Formula  Case  Theory  Minimum O-Ru distance [Å]  Bader charge q$_B$ of the O impurity [e]  Solute-induced expansion normal to the boundary (relative to the clean boundary) [Å]
hcp Ru (11-21)[1-100] symmetrical tilt grain boundary containing O  interstitial, 1.19 solute atoms per nm²  r2SCAN  1.93  -0.99  0.06